Calculated properties

According to rev-vdW-DF2, Hf4SnS4Se6 (space group P3m1) (ε_[1-100] = +3%, uniaxial) has a calculated minimum vertical band gap of 0.794 eV. According to HSE, Pb2SnO4 (space group I4/mmm) (same cell size and shape as Ba2SnO4) has a calculated electronic band gap of 3.1 eV. At the RPA@r2SCAN level, YIrSi3 (space group I4mm) (remark: doubtful: it includes the strain energy of another functional's geometry) shows an enthalpy of formation of -0.7 eV/atom. At the GGA-PBEsol level, chalcopyrite CuAlS2 (space group I-42d) shows a hole effective mass mh* harmonically averaged over directions of 0.647 mₑ. When it is measured, the hole mass is 1.1 m_e (single crystal, heavy holes, topmost valence band V1, from exciton translation mass 1.0-1.3, exciton reflectivity analysis). According to GGA-PBEsol, PtCo2 (space group Fd-3m) (up-up-down-down magnetic structure) has a mean nearest-neighbor separation of 2.471 Å. According to rigid-ion Morse (force field), SrTiO3 (space group Amm2) has an E − E(P4mm) of 0.000 meV per atom. According to GGA-PBEsol, Rb4NaH5 (space group R-3m) has a volume per atom of 23 Å^3/atom. According to GW (G0W0 from HSE06), Cs2ScAlC4O12 (space group P-1) has a calculated minimum vertical band gap of 7.659 eV.